Simulation summary

r²SCAN+rVV10 predicts that Ru(0001) on C-ended WC(0001) (tungsten carbide structure) has an interfacial cleavage energy of 6.41 J m⁻², an adhesion work (no more than twice the surface energy of the metal) of 6.41 J m⁻², a Young's contact angle of 12.6 deg and a vertical distance across the interface of 1.48 Å.
r²SCAN+rVV10 gives a film of Au<sub>2</sub>O<sub>3</sub>(110) [Fdd2] on GaAs(100) [F-43m], coincidence cell 2 a shortest nearest-neighbour distance across the interface of 1.81 Å and an interface dipole barrier of 1.58 eV.
r²SCAN+rVV10 with HSE06 band edges gives a VB(010) [Cmcm]/Cu<sub>2</sub>O(110) [Pn-3m] stack (remark: this method failed a lab check: a barrier's change between two metals on one substrate) a Schottky barrier to the conduction band of 0.446 eV and a Schottky barrier to the valence band of 1.51 eV.
r²SCAN+rVV10 with HSE06 band edges gives the GaSb(111)A [F-43m]/WS<sub>2</sub>(0001) [P6<sub>3</sub>/mmc] heterojunction a valence band offset ΔE<sub>v</sub> (positive if lower in the substrate) of 1.09 eV and a conduction band offset ΔE<sub>c</sub> (positive if lower in the substrate) of 0.197 eV.
r²SCAN+rVV10 predicts that R3m MoS2(0001) on P4/nmm SnO(001) has a work of separation (WoS) of 0.279 J m⁻², a shortest nearest-neighbour distance across the interface of 3.81 Å and an interface dipole barrier of 0.377 eV.
r²SCAN+rVV10 with HSE06 band edges predicts that Pnma GeS(100) on P42/mnm TiO2(100), fit 2 has a valence band offset ΔE<sub>v</sub> (positive if lower in the substrate) of 2.75 eV and a conduction band offset ΔE<sub>c</sub> (positive if lower in the substrate) of 1.06 eV.
r²SCAN+rVV10 with HSE06 band edges predicts that a ScGe(111) [Cmcm]/MoS<sub>2</sub>(0001) [R3m] stack, coincidence cell 2 (remark: this method failed a lab check: a barrier's change between two metals on one substrate) has a Schottky barrier to the conduction band of 0.379 eV and a Schottky barrier to the valence band of 1.03 eV.
r²SCAN+rVV10 with HSE06 band edges predicts that the CuInSe<sub>2</sub>(101) [I-42d]/Ag<sub>3</sub>AsSe<sub>3</sub>(11-20) [R3c] heterojunction has a valence band offset ΔE<sub>v</sub> (positive if lower in the substrate) of -0.183 eV and a conduction band offset ΔE<sub>c</sub> (positive if lower in the substrate) of -0.788 eV.
r²SCAN+rVV10 gives P21/m V2O5(001) on R-3m Cs2O(0001) a work of separation (WoS) of 1.05 J m⁻², a shortest nearest-neighbour distance across the interface of 2.85 Å and an interface dipole barrier of 5.36 eV.
r²SCAN+rVV10 gives P42/mnm ZnF2(110) on P212121 Rb2S5(001) a work of separation (WoS) of 0.658 J m⁻², a shortest nearest-neighbour distance across the interface of 2.43 Å and an interface dipole barrier of 2.17 eV.
r²SCAN+rVV10 gives a film of FeAl<sub>3</sub>Si<sub>2</sub>(100) [Pbcn] on ZrO<sub>2</sub>(110) [P2<sub>1</sub>/c] (remark: this method failed a lab check: work of separation) a work of separation (WoS) of 1.56 J m⁻².
HSE06 + SOC predicts that the ZnO/CdZnO (Cd fraction 0.125) heterojunction, pseudomorphic on ZnO(0001) (remark: this method failed a lab check: barrier for holes) has a valence band offset ΔE<sub>v</sub> (positive if lower in the second layer) of -0.0532 eV.
r²SCAN+rVV10 with HSE06 band edges predicts that the 2D heterostructure In2Se3-oct/GeH (remark: unreliable, as it has next to no gap; this method failed a lab check: barrier for holes) has a valence band offset ΔE<sub>v</sub> (positive if lower in the top layer) of 1.29 eV.
DFT-r2SCAN predicts that a Hf<sub>3</sub>Lu gate on a-ZrO<sub>2</sub> (remark: a learned potential made the glass; this method failed a lab check: effective work function on HfO₂) has an eWF of 3.64 eV.
r²SCAN+rVV10 with HSE06 band edges gives the Te(10-10) [P3<sub>1</sub>21]/ScF<sub>3</sub>(100) [Pm-3m] heterojunction a valence band offset ΔE<sub>v</sub> (positive if lower in the substrate) of 6.35 eV and a conduction band offset ΔE<sub>c</sub> (positive if lower in the substrate) of -2.03 eV.
r²SCAN+rVV10 predicts that a film of YH<sub>2</sub>(111) [Fm-3m] on CeO<sub>2</sub>(111) [Fm-3m] (remark: this method failed a lab check: work of separation) has a work of separation (WoS) of 2.64 J m⁻².